Computed values

r²SCAN+U gives Fe2SiO4 in R-3 a mean Fe Bader volume of 8.9 Å^3, a mean Si Bader volume of 2.9 Å^3 and a mean O Bader volume of 12.4 Å^3.
r²SCAN gives Au6 Ba1 Zn1 in R-3m, #166 a theoretical E_g (with SOC) of 0.00 eV.
r²SCAN+U gives n = 3 Ruddlesden-Popper Ca4Mn3O10 a second-order elastic constant C11 of 275 GPa, a second-order elastic constant C12 of 113 GPa, a second-order elastic constant C13 of 135 GPa, a second-order elastic constant C22 of 269 GPa, a second-order elastic constant C23 of 111 GPa and a second-order elastic constant C33 of 293 GPa.
r²SCAN predicts that Ga1 Ge1 La1 Pd2 in P4/nmm, #129 has a La 5d orbital occupancy per atom of 2.0, a DOS-weighted average of E − E_F over occupied La 5d states of -2.36 eV, a La 4f orbital occupancy per atom of 0.2, a DOS-weighted average of E − E_F over occupied La 4f states of -1.89 eV, a Pd 4d orbital occupancy per atom of 9.2 and a DOS-weighted average of E − E_F over occupied Pd 4d states of -3.48 eV.
r²SCAN gives YbP5 in P21 an Yb-projected spin moment magnitude from a calculation with spin-orbit coupling of 0.36 μ_B.
r²SCAN+U predicts that Ba3 Ce1 Np2 O9 in P-3m1, #164 has an average Bader charge of Ba of 1.60 e, an average Bader charge of Ce of 2.34 e, an average Bader charge of Np of 2.46 e and an average Bader charge of O of -1.34 e.
r²SCAN predicts that TlInS2-III has a density of states effective mass for electrons of 0.51 mₑ, an effective density of states at the conduction band edge at 300 K of 9.1e+18 cm⁻³, an energy separation to the next conduction band of 1.00 eV, a hole mass of 0.42 mₑ, a valence band DOS mass of 1.1 mₑ and a 300 K effective density of valence-band states N_V of 3e+19 cm⁻³.
r²SCAN+rVV10 predicts that Al1 Bi2 Y6 in P-62m, #189 has a local magnetic moment on Al of -0.09 μ_B.
r²SCAN predicts that RbAlMo2O8 in P-3m1 has a ΔE(VB1–VB2) of 0.07 eV.
r²SCAN gives Y2Ni7Zn3 in P2/m a nearest-neighbour spacing d(Ni–Ni) of 2.41 Å, a shortest Ni–Zn bond length of 2.43 Å and a shortest Y–Ni bond length of 2.75 Å.
r²SCAN predicts that In1 La4 Si3 in Pmm2, #25 has a volume of 28 Å³/atom.
r²SCAN shifted to the HSE06 gap gives Hg1 Ir1 O6 Sr2 in R-3, #148 a theoretical excess of the optical onset over the energy gap of 0.28 eV, a direct optical absorption onset E_onset at 10 μm⁻¹ of 2.08 eV, a direct-transition absorption coefficient α(589 nm) of 12 per μm and a maximum theoretical PV efficiency for a 0.5-micrometer-thick absorber (direct absorption only) of 21.2 %.
r²SCAN gives Au1 In2 La1 Pt1 in P4/nmm, #129 an interband contribution to ε_2 at 0.5 eV of 75, an interband contribution to ε_2 at 0.75 eV of 45, an interband contribution to ε_2 at 1 eV of 36, an interband contribution to ε_2 at 1.25 eV of 25, an interband contribution to ε_2 at 1.5 eV of 17 and an interband contribution to ε_2 at 2 eV of 14.
r²SCAN gives NbNi4Zn3 in R-3m a reflectivity for light of wavelength 450 nm of 58 %, a reflectivity for light of wavelength 550 nm of 60 %, a reflectivity for light of wavelength 633 nm of 60 % and a reflectivity for light of wavelength 650 nm of 59 %.
r²SCAN predicts that CaPd5As2 in Immm has an unscreened free-electron (Drude) plasma energy of 3.31 eV, a lowest principal unscreened plasma frequency of 2.93 eV, a lowest-energy plasmon of 14.30 eV, a plasmonic figure of merit −ε′/ε″ at 633 nm of 0.09, a fraction of incident sunlight absorbed by an opaque specimen of 44 % and a luminous transmittance T_lum for a 10 nm thin film of 33 %.
r²SCAN+rVV10 predicts that As1 I2 Sc2 in P-3m1, #164 has a shortest Sc–As bond length of 2.69 Å and a shortest Sc–I bond length of 2.98 Å.